Simulation summary

With PBEsol, we obtain for Fe3Co6InAl2 [Immm] (-1.2% biaxial strain in the (001) plane) an average volume per atom of 11 Å³ per atom.